N12 run on AlCu5Ti6 (space group P4mm, #99), neutral vacancy on the Cu sublattice (V(Cu)) (site 1 of 5), 48-atom supercell finished: density of states within about 0.4 eV of the Fermi energy = 0.682 states/eV per atom
GLLB-SC run on Pb2SSe (space group Pmn21, #31) (remark: doubtful) finished: orientationally averaged effective hole mass (harmonic average) = 0.176 m_0
DFT-PBEsol run on Ga3Pt3Y (space group R-3, #148), Gd replacing Y (Gd(Y)), substituted fraction x = 1/4 finished: density of states within about 0.4 eV of the Fermi energy = 0.264 states/eV per atom, spin polarization near EF = -0.92 %, total spin moment ms of the cell = 7.046 μB, maximum atom-resolved spin moment = 6.963 μB
DFT-r2SCAN run on double perovskite AlO6Sr2Ta (space group Fm-3m, #225), Rh replacing Ta (Rh(Ta)), substituted fraction x = 1/4 finished: total spin moment ms of the cell = 2 μB, maximum atom-resolved spin moment = 0.945 μB
HSE06+D3 run on Te2As2S (space group R-3m), sheet, 2 layers finished: CBM effective mass = 0.09 m_0
DFT-PBEsol run on FeTi2 (101) surface (space group I4/mmm, #139), 8.4 Å thick finished: density of states within about 0.2 eV of the Fermi energy = 0.926 states/eV per atom
SevenNet-0 (machine-learned potential) run on VRh (space group P4/mmm), (110) surface, 9.5 Å film finished: γ_surf = 2.43 J m-2
r2SCAN+SOC run on AlB2-type B2Nb, Er replacing Nb (Er(Nb)), substituted fraction x = 1/8 finished: density of states within about 0.4 eV of the Fermi energy = 0.322 states/eV per atom, total spin moment ms of the cell = 2.565 μB, maximum atom-resolved spin moment = 2.701 μB, highest atom-resolved orbital moment mL in absolute value = 0.867 μB
DFT-PBEsol run on PtSbTb (110) surface (space group F-43m, #216), 4.6 Å thick finished: mean nearest-neighbour distance = 2.671 Å, slab thickness between the outermost nuclei = 2.390 Å, smallest interatomic separation = 2.638 Å
BEEF-vdW run on CoPSe (100) surface (space group P21/c, #14), 16.6 Å thick finished: electron affinity χ = 4.92 eV
r2SCAN+rVV10 run on γ-GeSe (space group P63mc, #186), Au replacing Ge (Au(Ge)) (site 1 of 2), substituted fraction x = 1/16 finished: computed highest occupied to lowest unoccupied eigenvalue gap = 0.000 eV
DFT-HSE06 run on Rb2CoNi2S4 (space group Fmmm), neutral S interstitial, 36-atom cell finished: computed width of the largest electronic gap close to EF = 2.147 eV, computed highest occupied to lowest unoccupied eigenvalue gap = 2.147 eV, total spin moment ms of the cell = 4 μB, maximum atom-resolved spin moment = 1.086 μB
DFT-r2SCAN run on Ni2SbSn (space group Pbcm, #57) finished: atomic volume = 17.0 A^3/atom
DFT-r2SCAN run on Au3Cu2Zr3 (10-10) surface (space group P-62m, #189), 5.9 Å thick finished: density of states within about 0.2 eV of the Fermi energy = 1.271 states/eV per atom
HISS+SOC run on AuCsSe3 (001) surface (space group C2/c, #15), 7.1 Å thick finished: computed lowest direct bandgap = 2.804 eV
r2SCAN+SOC run on AsScSr (101) surface (space group P4/nmm, #129), 11.6 Å thick finished: density of states within about 0.2 eV of the Fermi energy = 0.789 states/eV per atom